Formula & Symmetry & System & Functional & Remark & Result \\
\hline
Sr2MoCrO6 & P4/mmm & - & SCAN & not the ground state & density of states within about 0.4 eV of the Fermi level 0.189 states/eV per atom; spin polarisation near the Fermi level -41.67 %; largest spin moment on one atom 2.656 μB \\
TaWMoN$_3$ & P3m1 & zirconium replacing tungsten, 1 in 4 & PBE & - & density of states within about 0.4 eV of the Fermi level 0.381 states/eV per atom \\
TiNbAl$_6$ & C2/m & - & r2SCAN & - & density of states within about 0.4 eV of the Fermi level 0.302 states/eV per atom \\
CrGe$_2$Se$_2$S & Immm & - & r2SCAN & - & density of states within about 0.4 eV of the Fermi level 0.262 states/eV per atom; spin polarisation near the Fermi level 98.19 %; largest spin moment on one atom 3.828 μB \\
LiFeP & P4/nmm & antimony replacing phosphorus, 1 in 8 & PBEsol & doubtful & density of states within about 0.4 eV of the Fermi level 0.515 states/eV per atom \\
SrCuP & P6$_3$/mmc & - & PW91 & - & density of states within about 0.4 eV of the Fermi level 0.146 states/eV per atom \\
ScVS2Se2 & P3m1 & N substituting for S (next to 3 V), 1 in 8 & PBE+D3(BJ) & - & density of states within about 0.4 eV of the Fermi level 0.460 states/eV per atom; spin polarisation near the Fermi level -2.74 %; net spin moment of the cell 1.621 μB; largest spin moment on one atom 0.353 μB \\
C15 LuAl$_2$ & - & neutral aluminum monovacancy, 24-atom cell & r2SCAN & - & density of states within about 0.4 eV of the Fermi level 0.549 states/eV per atom \\